r2SCAN run on tetragonal PtRhZnZr [I4̄m2, tetragonal] finished: ΔHf = -0.91 eV atom⁻¹
r²SCAN+rVV10 shifted to the HSE06 gap run on monoclinic IrO₉Se₃ [Cc, monoclinic] finished: static index of refraction (electronic only) = 3.10, electronic part of the relative permittivity (εel) = 9.59, index of refraction at 589 nm = 2.36, long-wavelength Δn = 0.851, birefringence at 589 nm = 1.009, direct absorption onset at α = 1 μm⁻¹ = 1.07 eV
r2SCAN run on CrAl4 [I4/m] finished: unsigned quadrupole coupling constant (QCC) of Al = 4.41 MHz, Al NQR frequency ν_NQR (highest line) = 1.21 MHz
r²SCAN with spin–orbit coupling run on K2O2 [Cmce] finished: spin-splitting energy ΔE (VB) = 0.00 meV, VB spin-splitting coefficient α = 0.00 eV Å, spin-orbit-induced spin splitting in the conduction band = 0.00 meV, SOC-induced spin-splitting parameter α (conduction band) = 0.00 eV Å